Computed values

A La vacancy (V_La) in LaAlO₃ (LAO) (Cmcm) (site 4a at 0 0 0) was studied in r2SCAN with HSE06 band edges, where its E(3−/2−) - E_VBM equals 2.40 eV and its E_CBM - E(3−/2−) equals 3.68 eV. Within r2SCAN meta-GGA, the (001) surface of Sr5Mo2N7 (P-1) (ending in Mo over N) is found to have an outward relaxation of surface Mo atoms relative to the slab center of -0.12 Å. a K₂PdSe₂(011) slab (Immm) (K-terminated, with Se beneath) was studied in r2SCAN+rVV10, where its surface energy σ equals 0.37 J/m2. Within HSE06 hybrid DFT, Hf-vacancy-assisted migration of Hf-site Ti in HfO₂ (hafnia) (Pca2₁) (polar orthorhombic, 4- charge state) is found to have a migration barrier along [0 0 1] of 2.50 eV and a highest transition state energy for dopant hopping of 2.37 eV. Within r2SCAN with HSE06 band edges, BiGaTeO₆ (P312) is found to have a p-type doping limit above the VBM of 0.87 eV and an n-type doping limit below the CBM of 1.18 eV. a Zr₆CN(0001) slab (P3̄1c) (terminated by a half layer of N, with 3 Zr beneath) was studied in r2SCAN meta-GGA, where its direction-averaged surface stress (tensile positive) equals 1.2 N/m. The (001) surface of SrCu2(BO3)2 (I4/mcm) (ending in half a plane of Sr over Cu2B2O6, from the bulk band edges) was studied in HSE06 hybrid DFT, where its CBM depth below vacuum equals 0.42 eV. Within r2SCAN meta-GGA, the S_Se–Se_S double antisite in Zn₂SeS (R3m) (charge: 0) is found to have a site-exchange energy for two neighboring atoms of -0.08 eV. A neutral O vacancy (V_O) in Sr₂Sc₂O₅ (C2/m) (site 4i at 0.15 0 0.55, O-rich) was studied in r2SCAN meta-GGA (remark: Another defect let the crystal relax to a form that is 4 meV per atom lower, so the crystal is unstable at 0 K, and these numbers are for the undistorted form), where its unrelaxed defect formation energy equals 6.80 eV and its ΔM_net equals 0.0 μB. AuScTe₂ (P2₁/c) was studied in r2SCAN+rVV10, where its layer thickness between outermost atomic planes equals 4.70 Å, its centre-to-centre layer separation in the crystal equals 7.36 Å and its closest interlayer contact distance equals 3.92 Å. Within r2SCAN meta-GGA, a F–F defect pair (F_O–F_O) in θ-aluminum oxide is found to have a metastable E(+/2+) - E_VBM of 4.88 eV and a metastable E(0/+) - E_VBM of 4.11 eV. An Y-on-Ba antisite (Y_Ba) in BaY₂Te₄ (Pnma) was studied in r2SCAN+rVV10 with HSE06 band edges, where its E(0/+) - E_VBM equals 1.38 eV and its E_CBM - E(0/+) equals 0.03 eV. Within r2SCAN with HSE06 band edges, a S interstitial (Sᵢ) in Mg₅CdS₆ (C2/m) is found to have an E(+/2+) - E_VBM of 0.08 eV, an E_CBM - E(+/2+) of 2.98 eV, an E(0/+) - E_VBM of 0.50 eV and an E_CBM - E(0/+) of 2.57 eV. a GdTi₆Sn₄(0001) slab (R3̄m) (terminated by 3 Ti, with Sn beneath) was studied in r2SCAN meta-GGA, where its electron work function equals 4.13 eV. a double perovskite Ba₂YSbO₆(110) slab (terminated by 2 O, with Ba₂YSbO₂ beneath) was studied in r2SCAN meta-GGA, where its occupied surface-state energy relative to the VBM equals 0.61 eV, its depth of empty surface states below the conduction band minimum equals 1.54 eV and its direction-averaged surface stress (tensile positive) equals -0.2 N/m. CoPdP (P4/nmm) was studied in r2SCAN meta-GGA, where its average volume per atom equals 12.4 Å³ per atom.